Computed values

| Compound | Space group | Functional | Result |
|---|---|---|---|
| Al5Ru4Co | P4/mmm | DFT (r2SCAN) | plasma frequency 5.67 eV; rms Fermi velocity 4.79 ×10⁵ m/s; resistivity times mean free path 8.52 ×10⁻¹⁶ Ω m²; lowest plasma frequency 4.53 eV; highest plasma frequency 6.16 eV; resistivity times mean free path along best axis 7.19 ×10⁻¹⁶ Ω m² |
| Mo6Ta | C2/m | DFT (r2SCAN) | plasma frequency 7.11 eV; rms Fermi velocity 8.10 ×10⁵ m/s; resistivity times mean free path 8.30 ×10⁻¹⁶ Ω m²; lowest plasma frequency 7.01 eV; highest plasma frequency 7.20 eV; resistivity times mean free path along best axis 8.12 ×10⁻¹⁶ Ω m² |
| Sn2MoTi5 | I4/mmm | DFT (r2SCAN) | plasma frequency 2.18 eV; rms Fermi velocity 1.98 ×10⁵ m/s; resistivity times mean free path 23.5 ×10⁻¹⁶ Ω m²; lowest plasma frequency 2.10 eV; highest plasma frequency 2.33 eV; resistivity times mean free path along best axis 20.2 ×10⁻¹⁶ Ω m² |
| PdCo2Se4 | Fd-3m | DFT (r2SCAN) | plasma frequency 2.66 eV; rms Fermi velocity 3.25 ×10⁵ m/s; resistivity times mean free path 25.4 ×10⁻¹⁶ Ω m² |